Calculated properties

Task: estimate the r²SCAN result for the trigonal Fe₂Co₃Si(10-10) surface (P-3m1).
Answer: surface energy σ 2.70 J/m²

Task: estimate the an independent-particle absorption spectrum (r²SCAN, shifted to HSE06's gap) result for monoclinic Lu₄Al₂O₉ (P2₁/c) (gap: HSE06, wavelength: 589, thickness: 500).
Answer: computed blueshift of the optical absorption onset from the electronic band gap 0.06 eV, RI at 589 nm 1.86 and optical birefringence at 589 nm 0.022

Task: estimate the r²SCAN result for La3Tl (Pm-3m) (remark: the magnetic order is undecided).
Answer: maximum magnetic moment on an individual atom 0.23 μ_B, net magnetization 0.09 T, magnitude of the spin polarization at the Fermi level 17 % and energetic preference for ferromagnetism over the lowest-lying alternative ordering 3 meV per magnetic atom

Q: What does r²SCAN give for Co7Ni2 (Cmcm)?
A: The magnetic moment is 1.53 Bohr magnetons per atom.

Q: What does r²SCAN+rVV10 give for the orthorhombic In₃SnI₅(112) surface (P2₁2₁2₁) (remark: perhaps lowered by a distortion)?
A: The surface energy σ is 0.25 J/m².

Task: estimate the r²SCAN result for lithium niobate-type MgTiO₃.
Answer: maximum directional lattice thermal conductivity at 600 K from the Boltzmann transport equation with r2SCAN 6.22 W m-1 K-1

Task: estimate the HSE result for forsterite (Mg₂SiO₄) (temperature: 300).
Answer: phonon thermal conductivity along c at room temperature from Boltzmann transport calculations with the HSE06 hybrid functional 12.17 W m-1 K-1
Measurements on Mg2SiO4 (Pnma) find a thermal conductivity of 3.3 W/(m K) (forsterite, ceramic).

Task: estimate the r²SCAN+rVV10 result for tetragonal Zn₂InSe₄ (I-4).
Answer: elastic shear modulus 12 GPa and elastic modulus 34 GPa

Q: What does r²SCAN+rVV10 give for Zn3Al2Se6 (C2)?
A: The volumetric mass density is 4.69 g/cm3, the energy above the lowest-energy combination of other phases is 15 meV atom⁻¹ and the cohesive energy of the solid is 3.51 eV atom⁻¹.

Q: What does r²SCAN with independent particles and HSE06's gap give for Cd2GeSiP4 (I-4) (gap: HSE06, wavelength: 589, thickness: 500)?
A: The spread of the absorption onset energy E_onset between polarisations is 0.22 eV, the optical absorption coefficient α at 589 nm is 0.02 per μm, the theoretical maximum solar cell efficiency for a film 500 nm thick is 14.7 % and the independent-particle electronic dielectric constant is 9.64.

Task: estimate the r²SCAN result for Sr2ScO3 (Immm).
Answer: heat of formation -2.91 eV atom⁻¹

Q: What does Meep, on r²SCAN give for monoclinic Fe₈Co₂Ge (C2/m) (gap: HSE06)?
A: The mask-induced best-focus difference between two pitches is 8.1 nm and the dense-line contrast of the mask is 95.4 %.

Q: What does HSE give for rhombohedral Zn₂InSbO₆ (R3)?
A: The magnetic moment is 0.00 Bohr magnetons per atom.

Task: estimate the r²SCAN result for CdAl5O8 (F-43m).
Answer: volume 10.1 Å^3/atom

Task: estimate the AMSET without the carriers' screening of phonons (r²SCAN's bands fitted to HSE06's, with spin-orbit coupling) result for orthorhombic ZnAs (Pbca).
Answer: polar optical phonon (POP) fraction of intrinsic electron scattering at 600 K 92 %, n-type power factor anisotropy at 600 K (AMSET, best-axis peak over worst-axis value at the same doping) 1.5, n-type PF_max at 600 K (AMSET, best axis) 59.0 μW/(cm K²), AMSET n-type conductivity at 600 K for n = 10¹⁹ cm⁻³ 242 S/cm and electron mobility at n = 10¹⁹ cm⁻³ and 600 K (AMSET) 151 cm2/V·s

Q: What does r²SCAN give for monoclinic Sc₂GaSi (P2₁/m)?
A: The magnetic moment is 0.00 Bohr magnetons per atom.

Task: estimate the DD-r²SCANH with spin-orbit coupling result for tetragonal MgInGaO₄ (P4₁22).
Answer: computed electronic band gap 5.14 eV

Task: estimate the HSE result for orthorhombic ZnTa₂O₆ (Pbcn).
Answer: magnetic moment 0.00 Bohr magnetons per atom

Q: What does r²SCANh give for cubic Y₂ZnO₄ (Fd-3m)?
A: The volume is 14.1 Å^3/atom.

Task: estimate the DD-r²SCANH with spin-orbit coupling result for rhombohedral MgCdTe₂ (R3m).
Answer: difference between the lowest direct and fundamental band gaps (E_dir − E_g) in DD-r2SCANH 0.00 eV

Task: estimate the r²SCAN result for monoclinic RhPd₃Bi₈ (P2/m).
Answer: intrinsic resistivity at 300 K 24.2 μΩ cm

Task: estimate the r²SCAN result for tetragonal Nd₃S₄ (I4/mmm) (remark: 4f moments left out).
Answer: magnetic moment 0.00 Bohr magnetons per atom

Q: What does HSE give for Ca₃Al₂Si₃O₁₂ garnet?
A: The computed electronic band gap is 7.06 eV.

Task: estimate the perturbation theory (r²SCAN) result for Pb2TeSe (R-3m).
Answer: ε_inf specified in the AMSET settings 20.3